transition-state theory on ωB97M-V//r2SCAN+rVV10 predicts that the reaction O-Mn(iPr-amd)* + NH3 → O-Mn(NH2)* + HiPr-amd (co-reactant's ligand exchange; following O-H* + Mn(iPr-amd)2 → O-Mn(iPr-amd)* + HiPr-amd; the grafted Mn is bonded to one O and one OH of the surface; iPr-amd = N,N'-diisopropylacetamidinato) on α-cristobalite SiO2(101) with 4.9 single silanols per nm² (1.63 nm² cell) (remark: r2SCAN+rVV10 missed its lab check on barriers; a barrierless path may exist) has a log10 of the reaction rate per free site in s⁻¹ from the gas at 1 Torr and 200 °C of 0.8, a log10 of the reaction rate per free site in s⁻¹ from the gas at 1 Torr and 300 °C of 1.0, a log10 of the reaction rate per free site in s⁻¹ from the gas at 1 Torr and 400 °C of 1.2, a log₁₀ of the first-order rate constant for reaction from the adsorbed state, in s⁻¹, at 100 °C of 0.3, a log₁₀ of the first-order rate constant for reaction from the adsorbed state, in s⁻¹, at 200 °C of 2.8 and a log₁₀ of the first-order rate constant for reaction from the adsorbed state, in s⁻¹, at 300 °C of 4.5.